We ran WC on MoNbO5 (P4/nmm) and found that its E_form is -2.40 eV per atom.